DFT results

We ran PBE0-D3(BJ)/SMD//B3LYP-D4 on the aqueous oxidation of the Si-Ge bond of Si(OH)3-GeH3 (a cluster model of SiGe) by H2O2 with HCl (3 further explicit waters, etchant at 1 mol/L, its parts already together, multistep oxidation) (remark: this method missed its lab check; ωB97M-V's barriers for Ge and SiGe are far above those from measured etch rates) and found that its effective activation Gibbs energy at 25 °C (maximum rise above the lowest preceding minimum, reactants included) is 75.3 kJ mol⁻¹ and its log10 of the pseudo-first-order Eyring rate constant per bond in s⁻¹ at 25 °C and 1 mol/L preassociated etchant is -0.4.